DFT results

| Crystal | Space group | System | Theory | EA [eV] |
|---|---|---|---|---|
| Zn₅S₂SeTe₂ (100) | I4̄m2 | 6.1 Å thick | HISS | 3.31 |